Computed values

The reaction O-H* + MoO2(acac)2 → O-MoO(OH)(acac)2* (MoO2(acac)2 = bis(acetylacetonato)dioxomolybdenum) on non-crystalline TiO2 with 4.1 surface OH groups per square nanometer (1.46 nm² periodic slab model) was studied in ωB97M-V//r2SCAN+rVV10 (remark: r2SCAN+rVV10 missed its lab check on barriers; a higher saddle may lie on the way; a lower path may exist; a lower, reacted state exists; one patch of a glass that a learned potential made), where its barrier height measured from the adsorbed state equals 1.46 eV.